[DFT (r2SCAN)] non-crystalline In-Zn oxide of metal composition In:Zn = 1:5, O atom (bonded to 1 In and 3 Zn; 2.85 Å from the defect) at an O vacancy holding two H (charge 0; as two H on metals; the missing O was bonded to 4 Zn; nearest metals Zn at 1.7 Å, Zn at 2.0 Å, Zn at 2.1 Å, Zn at 2.6 Å and In at 3.1 Å) (remark: such values missed their lab check; a learned potential made the glass): quadrupole coupling C_Q of ¹⁷O = 1.95 MHz, field-gradient asymmetry η = 0.33
[ωB97M-V/SMD//B3LYP-D4] the aqueous oxidation of the Si-C bond of Si(OH)F2-CH3 (a cluster model of a low-k organosilicate) by H2O2 with F⁻, 3 further explicit waters, etchant at 1 mol/L, its parts already together, multistep oxidation (remark: this method missed its lab check): electronic energy of the reactant complex relative to the separated reactants = -41.6 kJ/mol, electronic energy of the first transition state relative to the separated reactants (Si-O forms and H transfer) = -9.1 kJ/mol, electronic energy of the intermediate relative to the separated reactants (adduct) = -12.6 kJ/mol, electronic energy of the product complex relative to the separated reactants = -402.8 kJ/mol
[LAK on r2SCAN geometries] amorphous In-Ga-Zn oxide (In:Ga:Zn = 1:3:6), O atom (bonded to 1 In, 1 Ga and 2 Zn; 3.51 Å from the defect) at interstitial H (charge +1; as a hydroxyl; nearest metals Zn at 2.3 Å, Zn at 2.4 Å, Zn at 2.8 Å, Zn at 2.9 Å and In at 2.9 Å) (remark: such values missed their lab check; a learned potential made the glass): quadrupole coupling C_Q of ¹⁷O = 1.78 MHz
[DFT (r2SCAN)] amorphous In-Zn oxide (In:Zn = 1:1), Zn atom (bonded to 4 O; 3.28 Å from the defect) at an O vacancy holding one H (charge +1; as H on metal; the missing O was bonded to 1 In and 3 Zn; nearest metals In at 1.8 Å, Zn at 2.1 Å, Zn at 2.3 Å, Zn at 3.1 Å and Zn at 3.3 Å) (remark: such values missed their lab check; a learned potential made the glass; includes a lasting rearrangement of the glass): quadrupole coupling C_Q of ⁶⁷Zn = 17.4 MHz, field-gradient asymmetry η = 0.78